Simulation summary

clean Cu(111) vs. amorphous TiO₂ with 4.1 OH/nm², initial uptake of trichloro(cyclopentadienyl)hafnium with no inhibitor, precursor at 10 Pa by transition-state theory on rev-vdW-DF2//r2SCAN+rVV10 (no better than guessing on published processes) (remark: this method missed its lab check on sticking probabilities; first steps on ideal surfaces, not a film's selectivity; one patch of a glass that a learned potential made; the limits are for a further step that takes 1 s or no time; this approach missed its lab check on selectivity) -> lower bound on the base-10 logarithm of the uptake rate on Cu(111) relative to TiO₂ at 150 °C -9.6, lower bound on the base-10 logarithm of the uptake rate on Cu(111) relative to TiO₂ at 250 °C -11.2, lower bound on the base-10 logarithm of the uptake rate on Cu(111) relative to TiO₂ at 350 °C -12.1, upper bound of log_10(r_Cu(111)/r_TiO₂), r = uptake rate, at 150 °C -0.1, upper bound of log_10(r_Cu(111)/r_TiO₂), r = uptake rate, at 250 °C -0.6, upper bound of log_10(r_Cu(111)/r_TiO₂), r = uptake rate, at 350 °C -1.2